Calculated properties

## In3Ga3Al2P2As6 (space group C2)
r2SCAN results
average bond length from In to its 4 closest atoms: 2.605 Å
average bond length from Ga to its 4 closest atoms: 2.447 Å

## In3GaTeSe2S (space group Pm)
r2SCAN+D3(BJ) results
average bond length from In to its 4 closest atoms: 2.663 Å
average bond length from Ga to its 4 closest atoms: 2.567 Å

## InGa5PAs5 (space group P1)
r2SCAN results
average bond length from In to its 4 closest atoms: 2.597 Å

## In3Ga5P4As4 (space group Cm)
HSE06 results
average bond length from In to its 4 closest atoms: 2.567 Å
average bond length from Ga to its 4 closest atoms: 2.438 Å

## Cu2In3GaTe8 (space group F222)
r2SCAN results
average bond length from In to its 4 closest atoms: 2.797 Å

## AlInGa3P5 (space group Cm)
HSE06 results
average bond length from In to its 4 closest atoms: 2.517 Å
average bond length from Al to its 4 closest atoms: 2.377 Å

## Sr3Zn3CdIn2Ga6 (space group C2)
r2SCAN results
average bond length from In to its 4 closest atoms: 2.724 Å
average bond length from Cd to its 4 closest atoms: 2.705 Å

## Cu4Tl3InTe8 (space group C2)
PBEsol results
average bond length from In to its 4 closest atoms: 2.828 Å
average bond length from Tl to its 4 closest atoms: 2.893 Å

## InGaAl8As4Sb6 (space group Pm)
r2SCAN results
average bond length from In to its 4 closest atoms: 2.749 Å
average bond length from Ga to its 4 closest atoms: 2.618 Å

## GaIn2N3 (space group Cc)
r2SCAN results
average bond length from In to its 4 closest atoms: 2.161 Å

## In5GaP4As2 (space group Cm)
HSE06 results
average bond length from In to its 4 closest atoms: 2.575 Å

## AlInO3 (space group C2/m)
r2SCAN results
average bond length from In to its 4 closest atoms: 2.148 Å
average bond length from Al to its 4 closest atoms: 1.785 Å

## In2GaAl2P3Sb2 (space group C2)
HSE06 results
average bond length from In to its 4 closest atoms: 2.618 Å
average bond length from Ga to its 4 closest atoms: 2.514 Å

## Al5InGa2P2As6 (space group Cm)
r2SCAN results
average bond length from In to its 4 closest atoms: 2.555 Å
average bond length from Al to its 4 closest atoms: 2.439 Å

## GaScInN3 (space group Cc)
HSE06 results
average bond length from In to its 4 closest atoms: 2.155 Å
average bond length from Sc to its 4 closest atoms: 2.092 Å

## Ag2Zn2InGaS6 (space group P1)
r2SCAN results
average bond length from In to its 4 closest atoms: 2.474 Å

## AlInGa6As2Sb6 (space group Cm)
r2SCAN results
average bond length from In to its 4 closest atoms: 2.763 Å
average bond length from Al to its 4 closest atoms: 2.644 Å

## Al4InGaSe6 (space group Cm)
HSE06+D3 results
average bond length from In to its 4 closest atoms: 2.642 Å
average bond length from Al to its 4 closest atoms: 2.471 Å

## Hg2Al7InSb8Te2 (space group Pm)
r2SCAN results
average bond length from In to its 4 closest atoms: 2.804 Å
average bond length from Al to its 4 closest atoms: 2.687 Å

## AlIn2GaTeSeS2 (space group Pm)
PBEsol results
average bond length from In to its 4 closest atoms: 2.631 Å
average bond length from Al to its 4 closest atoms: 2.515 Å

## In5GaSe6 (space group Cm)
HSE06+D3 results
average bond length from In to its 4 closest atoms: 2.665 Å

## In3Al2BAs6 (space group Cm)
HSE06 results
average bond length from In to its 4 closest atoms: 2.601 Å

## InGaSe2Te2 (space group P1)
HSE06 results
average bond length from In to its 4 closest atoms: 2.754 Å

## Ga10AlInSb8As4 (space group P1)
r2SCAN results
average bond length from In to its 4 closest atoms: 2.737 Å

## InAl2P3 (space group Cc)
HSE06 results
average bond length from In to its 4 closest atoms: 2.540 Å

## InGa7Al2As2Sb8 (space group Pm)
r2SCAN results
average bond length from In to its 4 closest atoms: 2.770 Å
average bond length from Ga to its 4 closest atoms: 2.636 Å

## AlInGa6Te6Se2 (space group Cm)
rev-vdW-DF2 results
average bond length from In to its 4 closest atoms: 2.695 Å
average bond length from Al to its 4 closest atoms: 2.504 Å

## InAlBAs3 (space group Pm)
HSE06 results
average bond length from In to its 4 closest atoms: 2.553 Å